crystal; space group; system; theory; remark; result
BIn3N2P2; P-4m2; -; TASK; -; electronic DOS in a window of about ±0.2 eV centered on the Fermi energy 0.063 states/eV per atom
FeV5; P4/mmm; lattice parameters set to Ta5Fe values; DFT-r2SCAN; doubtful; "electronic DOS in a window of about ±0.2 eV centered on the Fermi energy 0.954 states/eV per atom; spin polarization near EF -10.93 %; maximum spin magnetic moment on a single atom 3.004 μB"
AgCuSc2; P4/mmm; -; DFT-r2SCAN; doubtful; "electronic DOS in a window of about ±0.2 eV centered on the Fermi energy 0.695 states/eV per atom; average band velocity magnitude at EF 4.075 10⁵ m/s"
AuTa2Zn; Cmm2; -; TM; -; "electronic DOS in a window of about ±0.2 eV centered on the Fermi energy 0.598 states/eV per atom; average band velocity magnitude at EF 4.786 10⁵ m/s"
hcp iridium; -; -; DFT-HSE06; -; electronic DOS in a window of about ±0.2 eV centered on the Fermi energy 0.878 states/eV per atom
CGeSc2; R3m; -; r2SCAN-L; -; "electronic DOS in a window of about ±0.2 eV centered on the Fermi energy 0.244 states/eV per atom; average band velocity magnitude at EF 6.571 10⁵ m/s"
B4Ti3Zn; Pmmm; -; DFT-PBEsol; -; "electronic DOS in a window of about ±0.2 eV centered on the Fermi energy 0.188 states/eV per atom; isotropic shear modulus μ (Hill approximation) 185.2 GPa; Young's modulus E in the Hill approximation 427.2 GPa; Poisson's ratio from the Hill-averaged bulk and shear moduli 0.153; aggregate compressional wave velocity VP 9.265 km s⁻¹; shear sound speed (polycrystalline) 5.929 km s⁻¹"
CHf3Sn; Pm-3m; -; DFT-HSE06; -; electronic DOS in a window of about ±0.2 eV centered on the Fermi energy 0.660 states/eV per atom
WTiC; P-3m1; on the lattice of WMoC; r2SCAN+SOC; -; electronic DOS in a window of about ±0.2 eV centered on the Fermi energy 0.563 states/eV per atom
Rh2Ta; Cmmm; under biaxial strain of +1.6% in the (001) plane; DFT (LDA); -; electronic DOS in a window of about ±0.2 eV centered on the Fermi energy 0.481 states/eV per atom
AlMgZn; I4mm; -; SCAN; -; "electronic DOS in a window of about ±0.2 eV centered on the Fermi energy 0.306 states/eV per atom; average band velocity magnitude at EF 12.17 10⁵ m/s"
AlCuPt2; I4/mmm; -; DFT (LDA); -; "electronic DOS in a window of about ±0.2 eV centered on the Fermi energy 0.239 states/eV per atom; average band velocity magnitude at EF 9.663 10⁵ m/s"